Simulation summary

According to PBEsol, a two-dimensional crystal of indium monosulfide (at the lattice parameters of InSe) (remark: without LO-TO splitting) has a maximum zone-center phonon frequency (no LO-TO splitting) of 264 cm⁻¹.